At the LAK with a full core hole on r2SCAN geometries level, an O atom (of a hydroxyl; neighbours Ga at 1.95 Å (which has 4 O), In at 2.24 Å (6 O), In at 2.57 Å (5 O); H at 0.969 Å; 0.97 Å from the defect) at interstitial H (charge +1; as a hydroxyl; nearest metals Ga at 2.5 Å, In at 2.6 Å, In at 2.8 Å, Zn at 2.8 Å and Ga at 2.8 Å) in amorphous-phase InGaZnO4 (spectral broadening 1 eV, measured ZnO peak used as the energy calibration standard) (remark: such values missed their lab check; a learned potential made the glass) shows an O K-edge XANES onset energy at σ = 0.25 Mb of 533.79 eV, an absorption-weighted mean photon energy ⟨E⟩ at the O K edge from 528 to 548 eV of 539.32 eV, an O K-edge XANES peak energy (peak 1 of 3) of 535.7 eV, a photon energy of O K-edge absorption peak 2 of 3 of 539.1 eV and an energy of the 3rd of 3 absorption maxima at the oxygen K edge of 544.7 eV.